{"formula": "amorphous Ga-Zn mixed oxide with a molar Ga-to-Zn ratio of 5:1", "case": "O atom (bonded to 3 Ga; to 4 Ga without the defect; 3.02 Å from the defect) at an O vacancy (charge +2; the missing O was bonded to 3 Ga; nearest metals Ga at 2.3 Å, Ga at 2.3 Å, Ga at 2.6 Å, Ga at 2.8 Å and Ga at 3.5 Å)", "xc": "r2SCAN", "remark": "such values missed their lab check; a learned potential made the glass", "¹⁷O C_Q [MHz]": 3.35, "quadrupolar asymmetry": 0.58}
{"formula": "(101) surface of α-cristobalite SiO2 with 4.9 single Si-OH groups per nm²", "case": "reaction O-[C3H9Si]* + Ru(EtCp)2 → O-Ru(EtCp)* + [C3H9Si]EtCp (Ru(EtCp)2 = bis(ethylcyclopentadienyl)ruthenium) at a full inhibitor layer of (dimethylamino)trimethylsilane (bound by SiMe3(NMe2) + H* → SiC3H9* + C2H7N; 2.5 per nm²), less one molecule per cell,, 1.63 nm² cell, gas at 10 Pa", "xc": "transition-state theory on optB88-vdW//r²SCAN+rVV10", "remark": "not checked against measurements; a higher saddle may lie on the way; from a constrained structure, not a true saddle; with estimated vibrations", "log10 of the first-order rate constant for reaction of the adsorbed species, in s⁻¹, at 250 °C": -22.7}
{"formula": "a parallel bilayer of MoSe2 sliding from AbA BcB to AbA CaC stacking", "case": "under a vertical pressure of 0.5 GPa, sites lettered from the bottom, anions in capitals", "xc": "r²SCAN+rVV10", "remark": "not checked against measurements", "E_DW (shear wall, FK model) [eV/nm]": 0.948, "tensile domain wall energy (Frenkel-Kontorova model) [eV/nm]": 1.529, "tensile domain wall thickness in the FK model [nm]": 5.97}
{"formula": "bare Mo(110) slab", "case": "H2O adsorbed on a full inhibitor layer of butanal (bound by butanal → C4H7O* + ½ H2; 5.9 per nm²), 1.54 nm² cell", "xc": "r²SCAN+rVV10", "remark": "the reference surface relaxed to a lower form", "supercell dipole moment change due to adsorption, positive when the positive end points to the vacuum [e Å]": -0.14, "work function change upon adsorption [eV]": 0.16, "zero-point correction to the adsorption energy, ΔE_ZPE [eV]": 0.07, "adsorption entropy ΔS_ads at 250 °C and 1 bar, harmonic approximation [J/(mol K)]": -121}
{"formula": "anatase TiO2", "case": "(001) film strained 50% of the way to the lattice of SrVO3, space group I41/amd, the ideal anatase cell's axes a ≤ b, single domain at 0 K and fixed strain", "xc": "PBEsol", "remark": "the same calculation in r2SCAN+rVV10 missed its lab check", "mean static dielectric constant ε_0": 58.5, "static ε_r perpendicular to the film surface": 29.4, "static dielectric tensor component ε_aa": 73.1, "static relative permittivity along the b axis": 73.1, "ε_c(0)": 29.4}
{"formula": "Gd-doped wurtzite GaN with Gd on 16.7% of cation sites", "case": "(0001) film at +3% biaxial strain, one quasi-random Ga40Gd8N48 cell", "xc": "PBEsol", "remark": "not checked against measurements", "open-circuit longitudinal sound velocity along the c axis [km s⁻¹]": 6.40}
{"formula": "SiO2/Si(001) stack", "case": "Si dangling bond (backed by three O) with added SH (charge 0; 3.3 Å into the amorphous SiO2 from the interface; nearest its centre are S at 0.8 Å, H at 1.2 Å and Si at 1.5 Å) in a stack", "xc": "PBEsol on HSE06 geometries", "remark": "atoms' shifts narrowly missed their lab check; one small model of the interface", "defect-induced initial-state Si 2p CLS of a single atom at 1.5 Å from the centre of the defect [eV]": 0.67, "defect-induced initial-state O 1s CLS of a single atom at 2.2 Å from the centre of the defect [eV]": 0.19, "defect-induced initial-state O 1s CLS of a single atom at 2.5 Å from the centre of the defect [eV]": 0.12, "defect-induced initial-state O 1s CLS of a single atom at 2.8 Å from the centre of the defect [eV]": 0.23, "defect-induced initial-state O 1s CLS of a single atom at 3.3 Å from the centre of the defect [eV]": -0.07, "defect-induced initial-state O 1s CLS of a single atom at 3.4 Å from the centre of the defect [eV]": 0.00}
{"formula": "hafnium disilicide", "sg": "#63", "case": "stoichiometric crystal", "xc": "PBEsol + transition-state theory with r²SCAN vibrations", "remark": "the same calculation in r2SCAN missed its lab check on diffusion in compounds; a lower path may exist", "Arrhenius activation energy of the a-axis mass-transport diffusion coefficient of complete formula units (not a tracer coefficient) at 300 °C [eV]": 4.24, "base-10 logarithm of the formula-unit diffusion coefficient for net, non-tracer transport parallel to a, in cm²/s, at 100 °C": -57.7, "base-10 logarithm of the formula-unit diffusion coefficient for net, non-tracer transport parallel to a, in cm²/s, at 300 °C": -37.7, "base-10 logarithm of the formula-unit diffusion coefficient for net, non-tracer transport parallel to a, in cm²/s, at 400 °C": -32.1}
{"formula": "gaseous ZrF3Cl", "case": "name: chlorotrifluorozirconium", "xc": "PBE0-D3(BJ)//ωB97X-D3(BJ)", "vertical ionization potential [eV]": 12.47}
{"formula": "bare a-InGaZnO4", "case": "C atom (bonded to 2 H, C and Ga; one of 2 alike) of intact adsorbed GaEt3, coverage 0.86 per nm²", "xc": "PBEsol ΔSCF on r²SCAN+rVV10 geometries", "remark": "its lab check passed, but had no case like this; one small patch, and a learned potential made the glass; partly dissociated, with a bond stretched by over 18%; at best metastable, as a reacted form is lower", "C 1s BE (vs. E_vac of the adsorbate-free surface, one-point calibration to experiment) [eV]": 289.62}
{"formula": "a-InGaZnO (In:Ga:Zn = 2:1:1)", "case": "O atom (bonded to 1 In and 2 Ga; 2.74 Å from the defect) at an O vacancy holding one H (charge +1; as H on metal; the missing O was bonded to 3 In and 1 Ga; nearest metals In at 2.0 Å, Ga at 2.0 Å, In at 2.7 Å, In at 3.3 Å and Ga at 3.6 Å)", "xc": "LAK on r²SCAN geometries", "remark": "such values missed their lab check; a learned potential made the glass", "¹⁷O C_Q [MHz]": 4.55}
{"formula": "the aqueous cleavage of the Si-O bond of Si(OH)3-OSiH3 (a cluster model of SiO2) by HF with H3O⁺", "case": "3 further explicit waters, etchant at 1 mol/L, its parts already together, associative path", "xc": "PBE0-D3(BJ)/SMD//B3LYP-D4", "remark": "this method missed its lab check", "Gibbs free energy of the product complex relative to the separated reactants at 25 °C [kJ/mol]": 11.7}
{"formula": "SiH3I* → SiH2I* + H* on Si/Ti-terminated Ti5Si3(0001)", "xc": "harmonic transition-state theory on rev-vdW-DF2", "remark": "this method missed its lab check on barriers; the program warned about an electronic state; the barrier may be too low, as DFT didn't follow the whole path; it probably has a faster way to split", "log10 k_b (s⁻¹ per site, unit coverages) at 300 °C": 0.8, "log10 of the reactive sticking coefficient at 300 °C": 0.0}
{"formula": "the aqueous equilibrium [Cu(C6H5O2)(H2O)3]⁺ ⇌ [Cu(C6H4O2)(H2O)2] + H2O + H⁺", "case": "ligand, in any protonation state: catecholate", "xc": "PBE0-D3(BJ)/SMD//B3LYP-D4 with no outer waters and a literature proton hydration energy", "remark": "the same calculation in ωB97M-V/SMD missed its lab check; the method's mean absolute error on like measurements is 4.1 log units; a ligand is largely a radical, so the oxidation state is only formal", "acid dissociation exponent at 25 °C": 6.4}
{"formula": "first intermediate in the aqueous cleavage of the Si-N bond of Si(NH2)3-NHSi(CH3)3 (a cluster model of SiCN) by water", "case": "3 further explicit waters, in pure water, associative path; at this point: adduct", "xc": "B3LYP-D4/C-PCM", "Si–N_LG distance (LG: leaving group) [Å]": 1.741, "new Si–O bond length [Å]": 1.748, "entering group–reaction centre–leaving group bond angle [deg]": 97}
{"formula": "aqueous Y(OH)2(H2O)-OY(OH)2(H2O) + H2O2 reaction (Y–O cleaved, etchant O–O bond preserved, Y2O3 cluster model)", "case": "3 further explicit waters, etchant at 1 mol/L, a path on which the metal first binds the new group", "xc": "ωB97M-V/C-PCM//B3LYP-D4", "remark": "this method missed its lab check; includes the metal's uptake of water; the metal may hold too few waters; forms with a further bridge, which can be much lower, were left out", "free energy of the pre-reaction complex with respect to the isolated reactants at 25 °C [kJ/mol]": -84.0, "Gibbs free energy of the first transition state (Y-O bond formation) relative to the separated reactants at 25 °C [kJ/mol]": -80.2, "Gibbs energy change at 25 °C from the separated reactants to the first intermediate (bond uncleaved, metal bearing a new group other than water) [kJ/mol]": -73.4, "ΔG‡ of TS2 (2 H transfers) measured from the separated reactants at 25 °C [kJ/mol]": -59.9, "relative free energy of the bond-intact second intermediate bearing a new non-aqua ligand on the metal (25 °C, sum of isolated reactants set to zero) [kJ/mol]": -117.2, "ΔG‡ for Y-O bond cleavage via TS3 measured from the separated reactants at 25 °C [kJ/mol]": -50.5}